crystal  symmetry  functional  remark  highest phonon wavenumber at q = 0 (without LO–TO splitting) [cm⁻¹]
CoPt4Ni8  C2/m  EAM (force field)  without LO-TO splitting  275
In4Bi3PS4  Cm  PET-OMAD-S (machine-learned potential)  without LO-TO splitting  309